Computed values

MnNaGeF₇ (Pnn2, #34) by DFT-r2SCAN → ΔH_f -2.82 eV per atom